First-principles data

| compound | space group | functional | bulk modulus [GPa] |
|---|---|---|---|
| MoCo4Ga3 | P4/mmm | r2SCAN | 223 |
| TiCr2Pt9 | P4/mmm | r2SCAN | 245 |